DFT results

When GeS2 (I-42d) is calculated with r2SCAN meta-GGA, the ρ_calc is 3.13 g cm⁻³, the decomposition energy ΔEd (compound minus competing phases) is 7 meV atom⁻¹ and the E_coh is 3.66 eV/atom. When GeS2 (orthorhombic, Fdd2) is measured, the density is 2.94 g/cm³ (287 K). When GeS2 (phase not stated) is measured, the cohesive energy is 3.63 eV per atom (heats of formation).

When ScIrGe (#62) is calculated with r²SCAN+rVV10, the ρ_calc is 10.39 g cm⁻³, the decomposition energy ΔEd (compound minus competing phases) is -72 meV atom⁻¹, the E_coh is 6.33 eV/atom and the N(EF) is 0.24 per eV per atom.

When BaMgSn (#129) is calculated with r2SCAN meta-GGA, the ρ_calc is 4.67 g cm⁻³, the E_coh is 3.03 eV/atom and the N(EF) is 0.087 per eV per atom.

We ran r2SCAN meta-GGA on Ti3B2C2 (#166) and found that its ρ_calc is 4.74 g cm⁻³, its decomposition energy ΔEd (compound minus competing phases) is 10 meV atom⁻¹, its E_coh is 6.98 eV/atom and its N(EF) is 0.13 per eV per atom.